Compound & Space group & Method & Electron λ$_{mfp}$(300 K) [nm] \\
\hline
C15 CaPt2 & Fd-3m & phonons alone in r²SCAN, at 300 K & 5.2 \\
tetragonal YRh$_{2}$B$_{2}$ & I4/mmm, tetragonal & phonons alone in PBEsol, at 300 K & 7.8 \\